## Ti2HfCN2 [Imm2], neutral N vacancy (site 2 of 2), 30-atom cell
PBEsol results
density of states within about 0.4 eV of the Fermi level: 0.335 states/eV per atom

## monoclinic palladium diarsenide (PdAs₂) [C2/c]
PBE results
calculated band gap: 0.37 eV

## cubic CsRbZrCl₆ [F-43m]
PET-OMat-S (machine-learned potential) results
volume: 33.2 Å³ per atom

## trigonal Ge₂SbAsTe₅ [P3m1], Si incorporated on the Ge sublattice (site 2 of 2), 1 of 8 replaced
rev-vdW-DF2 results
remark: doubtful
substitution energy: 0.56 eV

## 3R-CaSi2 [R-3m], Sb substituting for Si, under -1.2% of biaxial strain in the (0001) plane, 6.25% Sb
PBEsol results
lattice constant a: 3.764 Å
lattice constant c: 15.91 Å
mean distance from the doped site to its 3 nearest neighbours: 2.589 Å
change in volume per atom: 1.053 %

## hexagonal CoPd(11-20) [P-6m2], 9.3 Å slab
PBEsol results
work function: 4.60 eV

## cubic MnV(110) [Pm-3m], 12.1 Å slab
PBEsol results
remark: doubtful
density of states within about 0.2 eV of the Fermi level: 0.813 states/eV per atom

## hexagonal YRu₃AlSi [P-6m2]
PBEsol results
density of states within about 0.4 eV of the Fermi level: 0.930 states/eV per atom

## trigonal YbMg₂Bi₂ [P-3m1], neutral Mg vacancy, biaxial ε∥ = -1.2% on (0001), 30 atoms/cell
PBE results
remark: doubtful; 4f moments left out
net spin moment of the cell: 0.317 μB
largest spin moment on one atom: 0.041 μB

## tetragonal TiZrCN(110) [P4/mmm], 6.7 Å slab
r2SCAN results
work function: 2.94 eV

## orthorhombic ordered LiGa₀.₅Al₀.₅O₂ [C222₁]
r2SCAN results
calculated widest gap near the Fermi level: 4.694 eV
calculated gap between filled and empty levels: 4.694 eV

## Ge3Si3N8 [P31c]
PET-OMat-S (machine-learned potential) results
shear modulus (Hill average): 111.0 GPa
Young's modulus (Hill average): 278.8 GPa
elastic constant C11: 334.9 GPa
elastic constant C12: 122.6 GPa
elastic constant C13: 105.5 GPa
elastic constant C33: 377.6 GPa